| Crystal | Symmetry | Functional | Formation energy [eV atom⁻¹] |
|---|---|---|---|
| sodium yttrium indium oxide (Na₂YInO₄) | No. 10 | GGA-PBEsol | -2.25 |
| Mg-Sc-Sn compound MgSc₂Sn | No. 123 | GGA-PBEsol | -0.46 |
| Rb₂NaAgTiTe₄ | No. 21 | LDA | -0.78 |
| Ta-Mo compound Ta₂Mo₅ | No. 139 | GGA-PBEsol | -0.09 |